When Cu/GaS monolayer with one upper-face S monovacancy (one Cu atom, no substrate) is calculated with HSE06+rVV10 on r2SCAN+rVV10 geometries (remark: not checked against measurements; leaving the opening costs more), the barrier to cross the sheet from its most stable binding site is 1.74 eV.